compound, case, theory, remark, quadrupole coupling C_Q of ¹⁷O [MHz]
amorphous InGaZnO₄, "O atom (bonded to 2 In and 1 Ga; 3.42 Å from the defect) at an O vacancy holding two H (charge 0; as two H on metals; the missing O was bonded to 1 In and 2 Ga; nearest metals Ga at 2.0 Å, Ga at 2.0 Å, In at 2.4 Å, Zn at 2.9 Å and Zn at 3.0 Å)", HSE06 on r²SCAN geometries, such values missed their lab check; a learned potential made the glass, 4.14